{"formula": "EuPd", "sg": "#63", "xc": "DFT-r2SCAN", "plasma frequency [eV]": 1.61, "rms Fermi velocity [×10⁵ m/s]": 1.88, "resistivity times mean free path [×10⁻¹⁶ Ω m²]": 48.9, "lowest plasma frequency [eV]": 1.49, "highest plasma frequency [eV]": 1.68, "resistivity times mean free path along best axis [×10⁻¹⁶ Ω m²]": 38.7}
{"formula": "W₆AlSi", "sg": "#200", "xc": "DFT-r2SCAN", "plasma frequency [eV]": 5.33, "rms Fermi velocity [×10⁵ m/s]": 6.03, "resistivity times mean free path [×10⁻¹⁶ Ω m²]": 11.0}